Calculated properties

RhSi growth on the Si-terminated (011) surface of MnP-type RhSi (lattice parameters b < a < c) by thermal ALD with Rh(CH₂CHCH₂)(CO)₂ first and Si₃H₈ second, doses: 10 Pa for 2 s then 100 Pa for 10 s, with 5 s purges by a mean-field microkinetic model on RPBE//rev-vdW-DF2 (worse than guessing on published processes) (remark: this model missed its lab check; growth from the precursor alone may be false; the model has no sink for the precursor's carbon, so any that stays limits growth; self-limited growth, off the film's composition, with solid C favoured) -> net GPC (Rh, 200 °C) 0.71 atoms/nm², net GPC (Si, 200 °C) 0.35 atoms/nm²
thermal ALD of Rh on Rh(111) from RhCp(CO)2, then HCOOH, doses: 10 Pa for 2 s then 100 Pa for 10 s, with 5 s purges by a mean-field microkinetic model on rev-vdW-DF2 (worse than guessing on published processes) (remark: this model missed its lab check; the model has no sink for the precursor's carbon, so any that stays limits growth; no growth of Rh, with solid C favoured; that may be false, as this functional puts deposition too far uphill) -> net GPC (Rh, 400 °C) 0.0051 atoms/nm²